Simulation summary

monoclinic HfO2(-111) hydroxylated to 2.3 bridged and 2.3 terminal OH groups/nm², surface Hf atom (bonded to 6 O, and to O of the adsorbate; 1.8 Å below the adsorbate-free surface's top heavy atom) beside intact adsorbed H2O, coverage 0.76 per nm² by HSE06 ΔSCF on r2SCAN+rVV10 geometries (remark: its lab check passed, but had no case like this; less sure for a transition metal in a compound) => Hf 4f7/2 relative binding energy (substrate line set to zero) 0.17 eV
hydroxylated α-cristobalite SiO2(101) (single silanols, 4.9 OH/nm²), Hf atom (in C13H17HfO4; bonded to O and 6 C, and to 2 O of the surface) of the adsorbed product of the step O-Hf(MeCp)2(OMe)* + O3 → O-Hf(MeCp)(OMe)(MeCpO3)* (earlier: Hf(MeCp)2Me(OMe) binds at O-H and loses Me as CH4), coverage 0.61 per nm² by HSE06 ΔSCF on r2SCAN+rVV10 geometries (remark: not checked against measurements; the product may have lower forms; less sure for a transition metal in a compound) => core-level Hf 4f7/2 binding-energy shift (relative to Hf bonded to O and 11 C in gaseous Hf(MeCp)2Me(OMe)) 1.17 eV